hybrid DFT (HSE06) gives Pt in an interstitial position ($\mathrm{Pt_{i}}$) in GaN (charge +3, spin 1/2, about C1 symmetry, nucleus: Ga with 4 N at 1.82 to 2.08 Å and 1 Pt at 2.40 Å, 2.4 Å from the atom with the most spin) (remark: this charge is never the stable one) a ⁶⁹Ga quadrupolar coupling constant C$_{Q}$ of -60.5 MHz, an EFG asymmetry parameter η of 0.21, a site spin magnetisation (Voronoi-cell integration) of -0.005 electrons, an integrated s spin density inside the atomic PAW sphere of -0.002 electrons and a local p-channel spin population (PAW-sphere projection) of -0.002 electrons.